half-Heusler HfCoAs, (110) facet by DFT-r2SCAN -> adsorption energy of intact N$_{2}$ (r²SCAN) -1.53 eV
Li$_{8}$Ca (space group I4/mmm), (110) facet by DFT-r2SCAN -> adsorption energy of intact N$_{2}$ (r²SCAN) -2.37 eV
LuThSi2 (space group C2/c), (001) surface by DFT-r2SCAN -> adsorption energy of intact N$_{2}$ (r²SCAN) -1.11 eV
V$_{8}$S$_{7}$ (space group Pm), (010) facet by DFT-r2SCAN -> adsorption energy of intact N$_{2}$ (r²SCAN) -1.85 eV
LuAl4 (space group Imma), (121) surface by DFT-r2SCAN -> adsorption energy of intact N$_{2}$ (r²SCAN) -0.50 eV
NdCuZn (space group Pnma), (101) facet by DFT-r2SCAN -> adsorption energy of intact N$_{2}$ (r²SCAN) -0.78 eV
CeIr$_{3}$B (space group Pm$\bar{3}$m), (100) facet by DFT-r2SCAN -> adsorption energy of intact N$_{2}$ (r²SCAN) -1.30 eV